| Formula | Symmetry | Method | Result |
|---|---|---|---|
| ZrVIrSi2 | I-4m2 | SevenNet-0 (machine-learned potential) | GH 29.12 GPa; Young's modulus (Voigt–Reuss–Hill average) 82.80 GPa; elastic constant C11 193.9 GPa; elastic constant C12 177.9 GPa; elastic constant C13 151.3 GPa; elastic constant C33 240.9 GPa |
| trigonal Sc₂AlB₃N₆ | P3m1, trigonal | DFT (LDA) | V/N 10 Å³ per atom |